First-principles data

## Ga3Au6Sr2 (R-3c)
r2SCAN results
modulus of the gallium nuclear quadrupole coupling e²Qq/h: 18.3 MHz
highest-frequency Ga NQR line: 9.79 MHz

## Zn2MnBr6 (Ibam)
r²SCAN+U+rVV10 results
modulus of the manganese nuclear quadrupole coupling e²Qq/h: 24.1 MHz
highest-frequency Mn NQR line: 6.83 MHz